Simulation summary

Calculations on the (210) surface of barium telluride (BaTe2) in #62 (Ba termination above 2 Te) with r2SCAN+rVV10 yield an E_vac − EF of 4.06 eV.
Calculations on the (001) surface of CaY4Ag5 in P4/mmm (ending in half a plane of Ca over Ag) with r2SCAN yield an E_vac − EF of 2.41 eV.
Calculations on the (010) surface of Cu12Sb3AsS16 in Amm2 (ending in half a plane of Cu8S8 over Cu4Sb3AsS8) with r2SCAN yield an E_vac − EF of 5.35 eV.
With r2SCAN, we obtain for the (001) surface of lanthanum gold silicide (LaAu3Si) in #107 (Au termination above La) an E_vac − EF of 4.14 eV.
With r2SCAN, we obtain for the (100) surface of Sc-Mn-Al compound ScMn4Al8 in #139 (ScAl4 termination above Al) an E_vac − EF of 4.39 eV.
Calculations on the (10-11) surface of yttrium gallium antimonide (Y10Ga3Sb3) in #189 (YSb termination above Y) with r2SCAN yield an E_vac − EF of 3.08 eV.
Calculations on the (10-11) surface of Zr-Pt compound Zr3Pt4 in #148 (a half-occupied layer of Zr2Pt termination above Pt) with r2SCAN yield an E_vac − EF of 4.08 eV.
Calculations on the (010) surface of NdNi4Si in Cmmm (ending in NdSi over Ni) with r2SCAN yield an E_vac − EF of 3.04 eV.
Calculations on the (110) surface of U-Cr-Al compound UCr2Al20 in #227 (2 Al termination above 5 Al) with r2SCAN yield an E_vac − EF of 4.36 eV.
With r2SCAN, we obtain for the (001) surface of Sc5SbS4 in Immm (ending in half a plane of ScSb over S) an E_vac − EF of 4.13 eV.
With r2SCAN, we obtain for the (101) surface of D022 HfGa3 in I4/mmm (ending in half a plane of Ga over Ga and Hf) an E_vac − EF of 4.47 eV.
With r2SCAN, we obtain for the (10-11) surface of aluminum germanide (Al6Ge5) in #167 (Al termination above Al and Ge) an E_vac − EF of 4.40 eV.
With r2SCAN, we obtain for the (11-21) surface of Y-Ir-Pd-Sn compound Y3Ir2PdSn3 in #189 (Pd termination above Sn) an E_vac − EF of 4.17 eV.
Calculations on the (010) surface of barium dysprosium copper oxide (Ba2DyCu3O7) in #47 (Ba2DyO3 termination above Cu3O4) with r2SCAN yield an E_vac − EF of 2.30 eV.
Calculations on orthorhombic TiNiSi(001) surface in #62 (Ti termination above Si) with r2SCAN yield an E_vac − EF of 3.92 eV.
With r2SCAN, we obtain for the (10-10) surface of magnesium chromium phosphide (MgCr6P4) in #187 (a half-occupied layer of Mg termination above 2 Cr) an E_vac − EF of 3.84 eV.
With r2SCAN, we obtain for the (021) surface of zirconium germanide (ZrGe2) in #63 (Ge termination above Ge and Zr) an E_vac − EF of 4.67 eV.
With r2SCAN, we obtain for the (101) surface of palladium indium selenide (Pd8In2Se) in #123 (Pd termination above Pd) an E_vac − EF of 4.54 eV.
Calculations on the (10-11) surface of magnesium rhodium tin oxide (MgRh2SnO6) in #146 (a half-occupied layer of O termination above Rh, O, O and Sn) with r2SCAN yield an E_vac − EF of 5.51 eV.
With r2SCAN, we obtain for the (20-1) surface of strontium zinc ruthenium oxide (Sr2ZnRuO6) in #12 (a half-occupied layer of Zn termination above SrO2) an E_vac − EF of 4.45 eV.
With r2SCAN, we obtain for the (001) surface of Tb-Fe-Ga compound Tb2FeGa8 in #123 (TbGa termination above 2 Ga and TbGa) an E_vac − EF of 3.02 eV.
Calculations on Zn2GeAs3(010) surface in #9 (ZnGeAs2 termination above ZnGeAs2) with r2SCAN yield an E_vac − EF of 5.25 eV.
With r2SCAN, we obtain for the (110) surface of Sc-Ta-Ru compound Sc2TaRu3 in #65 (a half-occupied layer of Sc termination above Ru and Sc) an E_vac − EF of 3.52 eV.
With r2SCAN, we obtain for the (111) surface of Nb-Co compound Nb2Co7 in #69 (Co termination above Nb) an E_vac − EF of 4.31 eV.
Calculations on L10 VRh(100) surface (V termination above Rh) with r2SCAN yield an E_vac − EF of 3.84 eV.
With r2SCAN, we obtain for the (11-20) surface of yttrium nickel arsenide (Y2Ni12As7) in #174 (NiAs (out of Ni2As) termination above NiAs) an E_vac − EF of 4.47 eV.
Calculations on the (111) surface of Er-Cu-Au compound ErCu4Au in #216 (Er termination above Cu) with r2SCAN yield an E_vac − EF of 3.16 eV.
Calculations on the (10-10) surface of Ba-Al compound Ba3Al5 in #194 (2 Al termination above Al) with r2SCAN yield an E_vac − EF of 3.16 eV.
With r2SCAN, we obtain for L12-ordered CuAu3(100) surface (2 Au termination above CuAu) an E_vac − EF of 5.00 eV.
Calculations on TeSe(112) surface in #139 (TeSe termination above TeSe) with r2SCAN+rVV10 yield an E_vac − EF of 4.93 eV.
Calculations on the (001) surface of yttrium manganese ruthenium germanide (YMnRuGe2) in #119 (a half-occupied layer of Y termination above Ge) with r2SCAN yield an E_vac − EF of 2.93 eV.
Calculations on the (001) surface of NdCo2B2 in I4/mmm (ending in Nd over B) with r2SCAN yield an E_vac − EF of 3.08 eV.